At the DFT (r2SCAN) level, Mg<sub>2</sub>Ru<sub>2</sub>Si (space group P4/mbm, no. 127) shows a volume of 16.0 Å³ per atom.

At the DFT (r2SCAN) level, NaPbYF6 (space group P42nm) shows a volume of 17.2 Å³ per atom.

According to DFT (r2SCAN), Au<sub>6</sub>ZnIn (space group Fmmm, no. 69) has a volume of 17.8 Å³ per atom.

At the r²SCAN+rVV10 level, K2PS5 (space group P-1) shows a volume of 26.2 Å³ per atom.

According to r²SCAN+rVV10, IrBr<sub>2</sub>Cl<sub>2</sub> (space group P2/m, no. 10) has a volume of 24.4 Å³ per atom.

According to DFT (r2SCAN), Sc<sub>4</sub>RuGa<sub>3</sub> (space group Pmm2, no. 25) has a volume of 19.0 Å³ per atom.

At the r²SCAN+rVV10 level, CuMgBr<sub>4</sub> (space group C2/m, no. 12) shows a volume of 25.1 Å³ per atom.

At the DFT (r2SCAN) level, Re<sub>6</sub>P<sub>13</sub> (space group R-3, no. 148) shows a volume of 15.7 Å³ per atom.

At the DFT (r2SCAN) level, MgZrZn11 (space group C2/m) shows a volume of 15.1 Å³ per atom.

At the DFT (r2SCAN) level, PdRhTiSe<sub>4</sub> (space group Cm, no. 8) shows a volume of 19.4 Å³ per atom.

At the DFT (r2SCAN) level, CaCu<sub>3</sub>O(PO<sub>4</sub>)<sub>3</sub> (space group P2<sub>1</sub>/m, no. 11) shows a volume of 11.3 Å³ per atom.

According to DFT (r2SCAN), TiPt<sub>6</sub>Sb (space group P4/mmm, no. 123) has a volume of 15.9 Å³ per atom.

At the DFT (r2SCAN) level, Ni<sub>5</sub>AlSe<sub>8</sub> (space group F-43m, no. 216) shows a volume of 18.8 Å³ per atom.

According to DFT (r2SCAN), Ba<sub>5</sub>Rh<sub>2</sub>Au (space group I4/mcm, no. 140) has a volume of 34.3 Å³ per atom.

At the DFT (r2SCAN) level, CaCe3P4 (space group Cmmm) shows a volume of 25.5 Å³ per atom.

At the DFT (r2SCAN) level, NbFe<sub>3</sub> (space group R-3m, no. 166) shows a volume of 13.3 Å³ per atom.